First-principles data

SrMgPd2Ga [I-4m2] / DFT (r2SCAN) / hyperbolic bandwidth: 0.00 eV / ⟨ε2^inter⟩ (800–2500 nm): 36
Hf2AlSi3 [Amm2, no. 38] / DFT (r2SCAN) / bulk modulus K: 133 GPa
Mn2Ga2Sn [C2/m, no. 12] / DFT (r2SCAN) / calculated E_gap: 0.00 eV
Am2GeMoO8 [I-4, no. 82] / DFT (r2SCAN) / cell volume per atom: 12.8 Å³/atom
La2Mg3SiP6 [Pnma, no. 62] / DFT (r2SCAN) / minimum P–P interatomic distance: 2.22 Å / shortest Si–P bond length: 2.26 Å / shortest Mg–P bond length: 2.53 Å / shortest La–P bond length: 2.94 Å
monoclinic calcium pyroniobate / DFT (r2SCAN) / bulk modulus (K): 121 GPa
C24H24N10O8Zn [P-1, no. 2] / r²SCAN+rVV10 / me* (DOS): 2.5 m0 / NC (300 K): 9.8e+19 per cm³ / energy separation between the two lowest conduction bands: 0.29 eV / hole effective mass: 15 m0 / mh* (DOS): 11 m0 / effective DOS Nv (T = 300 K): 9.2e+20 per cm³
Sr2Rh3Ir2B4 [Fmmm, no. 69] / DFT (r2SCAN) / spectral reflectance R(λ) at 450 nm: 43 % / spectral reflectance R(λ) at 550 nm: 48 % / spectral reflectance R(λ) at 633 nm: 51 % / spectral reflectance R(λ) at 650 nm: 51 %
FrHS2O7 [P-1] / DFT (r2SCAN) / me* (DOS): 0.53 m0 / NC (300 K): 9.8e+18 per cm³ / energy separation between the two lowest conduction bands: 1.22 eV / hole effective mass: 13 m0 / mh* (DOS): 12 m0 / effective DOS Nv (T = 300 K): 1.1e+21 per cm³
La3Ga2Si4 [C2/m] / DFT (r2SCAN) / bulk modulus K: 77 GPa
C22H20N4O6 [P-1, no. 2] / r²SCAN+rVV10 / calculated E_gap: 2.52 eV
La2Pd3Si2 [C2/m, no. 12] / DFT (r2SCAN) / unscreened plasma frequency: 3.81 eV / rms Fermi velocity ⟨v_F²⟩^(1/2): 4.68 ×10⁵ m/s / product of electrical resistivity ρ and carrier mean free path λ: 16.8 ×10⁻¹⁶ Ω m² / ωp,min: 2.71 eV / max. plasma freq.: 5.27 eV / resistivity × MFP along the best axis: 9.09 ×10⁻¹⁶ Ω m²
ZnCoPu2O8 [Cmmm] / r²SCAN+U / magnitude of ms(Co) with SOC: 2.51 μB / magnitude of ms(Pu) with SOC: 1.83 μB
KNaLiBr3 [P2_1/m, no. 11] / r²SCAN + spin-orbit coupling / valence-band spin-splitting energy: 0.00 meV / valence-band spin-splitting constant: 0.00 eV Å / conduction-electron spin splitting: 0.00 meV / conduction-band spin-splitting coefficient α: 0.00 eV Å
Sr10RhRu4O20 [I4/m] / DFT (r2SCAN) / enthalpy of formation: -2.34 eV/atom
EuAlH5 [P2_12_12_1, no. 19] / DFT (r2SCAN) / enthalpy of formation: -0.41 eV/atom